1. Cu5In2Al3O10 [P-1]: HSE06 hybrid DFT theoretical band gap 2.62 eV
2. hexagonal NaAlS2 [P63mc]: HSE06 hybrid DFT theoretical band gap 1.55 eV
3. monoclinic BaSeS [Cc]: HSE06 hybrid DFT theoretical band gap 2.14 eV
4. sulvanite-type Cu3TaS4: HSE06 hybrid DFT theoretical band gap 2.93 eV; vs experimental value: band gap 2.75 eV (sulvanite)